Calculated properties

BaGe4Rh6 (No. 187), Rh_Ge^{0} (9-fold site), 33-atom cell, from the pure elements / HSE06 (remark: doubtful: it includes the strain energy of another functional's geometry) / energy of formation: 4.82 eV
pinchite (Cl2Hg5O4), O_i^{0}, 44-atom cell, from the pure elements / r²SCAN / energy of formation: 1.46 eV
Ga2In2Se3Te (No. 6), V_Ga^{0} (site 4 of 4), 32-atom cell, from the pure elements / r2SCAN-L (remark: doubtful: it includes the strain energy of another functional's geometry) / energy of formation: 1.75 eV
Al2CO (I-42d), neutral H interstitial, 32-atom cell, from the pure elements / rVV10 (remark: doubtful: it includes the strain energy of another functional's geometry) / energy of formation: 2.11 eV
O6ScY3 (No. 36), V_Sc^{0}, 40-atom cell, from the pure elements / LDA (remark: doubtful: it includes the strain energy of another functional's geometry) / energy of formation: 12.80 eV
LaP4ScY2 (No. 10), V_Sc^{0}, 32-atom cell, from the pure elements / AM05 (remark: doubtful: it includes the strain energy of another functional's geometry) / energy of formation: 6.46 eV
ordered Ta0.5Nb0.5C (No. 157), V_Ta^{0} (3-fold site), 36-atom cell, from the pure elements / HSE06 (remark: doubtful: it includes the strain energy of another functional's geometry) / energy of formation: 2.77 eV
BaCaHf2O6 (Imm2), neutral O vacancy (site 2 of 3), 30-atom cell, from the pure elements / PBEsol / energy of formation: 6.64 eV
HfPd6Ta (No. 194), Pd_Hf^{0}, 32-atom cell, from the pure elements / PBEsol / energy of formation: 2.60 eV
Mo2ReSe8Ta (No. 25), V_Se^{0} (next to 2 Mo and 1 Re), 24-atom cell, from the pure elements / rVV10 / energy of formation: 2.36 eV
Mo13Nb3 (No. 221), V_Mo^{0} (site 4 of 4), 32-atom cell, Mo-rich / r²SCAN (remark: doubtful) / energy of formation: 3.49 eV
Al3B2InP6 (No. 156), V_P^{0} (site 6 of 6), 36-atom cell, from the pure elements / PBEsol / energy of formation: 0.40 eV
Sb2Se5Sn2 (No. 164), V_Sb^{0}, 36-atom cell, from the pure elements / MACE-MPA-0 (machine-learned potential) (remark: doubtful: it includes the strain energy of another functional's geometry) / energy of formation: 0.49 eV
Ga5AlN3P3 (Cm), neutral Ga vacancy (next to 4 P), 36-atom cell, from the pure elements / HSE06 (remark: doubtful: it includes the strain energy of another functional's geometry) / energy of formation: 2.84 eV
Zn8SSe7 (P3m1), neutral Zn vacancy (site 8 of 8), 48-atom cell, from the pure elements / PBEsol / energy of formation: 3.64 eV
B6Nb2Sc (No. 162), V_Sc^{0}, 54-atom cell, from the pure elements / HSE06 (remark: doubtful: it includes the strain energy of another functional's geometry) / energy of formation: 3.89 eV
SnSi3C2Ge2 (Fmm2), neutral Ge-on-Sn antisite, 32-atom cell, from the pure elements / PET-MAD-S 1.6 (machine-learned potential) (remark: doubtful: it relaxed to a cell whose proportions differ from the given one's by over 8%) / energy of formation: -0.20 eV
Al2IrRu3Ti2 (No. 123), V_Ti^{0}, 32-atom cell, from the pure elements / MS1 (remark: doubtful: it includes the strain energy of another functional's geometry) / energy of formation: 5.62 eV
AgBaGeMg2 (No. 107), Ge_Ag^{0}, 25-atom cell, from the pure elements / vdW-DF3-opt2 (remark: doubtful: it includes the strain energy of another functional's geometry) / energy of formation: -0.66 eV
barium hexafluoroplumbate (No. 166), H_i^{0}, 24-atom cell, from the pure elements / SevenNet-l3i5 (machine-learned potential) / energy of formation: -0.56 eV
C2O6RbTl (No. 148), He_i^{0}, 40-atom cell, from the pure elements / PET-OMat-S (machine-learned potential) / energy of formation: 0.24 eV
AuCa2Sr2 (No. 12), V_Au^{0}, 30-atom cell, from the pure elements / HSE06 (remark: doubtful: it includes the strain energy of another functional's geometry) / energy of formation: 1.77 eV
Al8CoTi3 (No. 10), V_Ti^{0} (next to 12 Al), 24-atom cell, from the pure elements / HSE06 (remark: doubtful: it includes the strain energy of another functional's geometry) / energy of formation: 2.46 eV
Al2Cu2NbTa (No. 38), Cu_Al^{0} (next to 2 Al, 4 Cu, 3 Nb and 3 Ta), 36-atom cell, from the pure elements / PET-OMAD-S (machine-learned potential) / energy of formation: 1.01 eV